{"compound": "HfZr2Pt4Ge4", "space_group": "No. 71", "system": "at 4 GPa", "method": "HSE06", "volume [Å³ per atom]": 17}